{"formula": "three-reactant thermal ALD of molybdenum on the Mo(110) facet, with a Mo(CO)₆ dose, then an O₂ dose, then a H₂ dose", "case": "doses: 10 Pa for 2 s then 100 Pa for 10 s then 100 Pa for 10 s, with 5 s purges", "xc": "a mean-field microkinetic model on RPBE//rev-vdW-DF2 (worse than guessing on published processes)", "remark": "this model missed its lab check; the model has no sink for the precursor's carbon, so any that stays limits growth; saturation is unsure, as dense layers rebuild the surface; unlimited, CVD-like growth from an endless supply of gas, with solid Mo4O11 favoured", "net Mo growth per cycle (100 °C) [atoms/nm²]": 480}